C in Fd$\bar{3}$m, substitutional Cd, charge 0, spin 1, about C3v symmetry, nucleus: C with 4 C at 1.50 to 1.57 Å, 1.5 Å from the atom with the most spin, mean of 6 alike by hybrid DFT (HSE06) → isotropic ¹³C hyperfine coupling a -7.66 MHz, axial ¹³C hyperfine coupling b (A∥ = a + 2b) 0.92 MHz, net spin on the atom (in its Voronoi cell) 0.008 electrons, net s spin on the atom (in its PAW sphere) -0.002 electrons, net p spin on the atom (in its PAW sphere) -0.004 electrons